According to r2SCAN+U, CrCo3Li3O8 (C2/m, No. 12) has an electron effective mass m* of 5.10 m₀. According to r2SCAN+rVV10, Cd3AsCl3 (Pnma, No. 62) has an electron effective mass m* of 0.23 m₀. At the HSE06 level, Bi4GdO8 (Cm, No. 8) shows an electron effective mass m* of 1.00 m₀. At the r2SCAN level, NpPaCoS4 (P-1, No. 2) shows an electron effective mass m* of 4.80 m₀. At the r2SCAN+rVV10 level, AgLaTe2 (P21/c, No. 14) shows an electron effective mass m* of 0.39 m₀. According to r2SCAN+rVV10, PbLu2Br2 (R-3m) has an electron effective mass m* of 0.35 m₀. At the r2SCAN level, chalcocyanite (CuSO4) shows an electron effective mass m* of 6.40 m₀. According to r2SCAN, PtTl2Rb2O6 (C2/m, No. 12) has an electron effective mass m* of 0.63 m₀. According to r2SCAN+U+rVV10, C3H9Cl3MnN2O2 (Pca21, No. 29) has an electron effective mass m* of 13.00 m₀. According to r2SCAN, TiBaO3 (C2/m, No. 12) has an electron effective mass m* of 3.30 m₀. When TiBaO3 (P4mm) is measured, the electron mass is 6.5 m_e. According to r2SCAN+rVV10, C17H9ClO3 (P-1, No. 2) has an electron effective mass m* of 6.80 m₀. At the r2SCAN+U+rVV10 level, VTl2RbBr6 (R-3, No. 148) shows an electron effective mass m* of 6.00 m₀. At the r2SCAN+rVV10 level, PbHCl3 (P-1, No. 2) shows an electron effective mass m* of 1.30 m₀. According to r2SCAN, Sr10MgRu4O20 (I4/m) has an electron effective mass m* of 4.60 m₀. According to r2SCAN+rVV10, Eu(H2PO4)2·H2O (P-1, No. 2) has an electron effective mass m* of 0.56 m₀. According to r2SCAN+rVV10, ReTeSCl4 (I-4, No. 82) has an electron effective mass m* of 14.00 m₀.